First-principles data

Rb2AgRhH6 [P-3m1], -1.5% biaxial strain in the (0001) plane / r2SCAN meta-GGA / mean atomic volume: 16 Å³ per atom
monoclinic ordered Mg0.5Cd0.5O [#15] / SevenNet-l3i5 (machine-learned potential) / mean atomic volume: 12 Å³ per atom
half-Heusler IrTiAs [#216] / PET-OMAD-S (machine-learned potential) / aggregate compressional wave velocity V_P: 4.618 km s⁻¹ / aggregate shear-wave velocity V_S: 2.182 km s⁻¹ / Debye temperature from elastic wave velocities: 284.7 K
trigonal PbNa2Cl6 [#164] / optB86b-vdW (remark: doubtful: it relaxed to a cell whose proportions differ from the given one's by over 8%) / electron effective mass m*: 0.44 m₀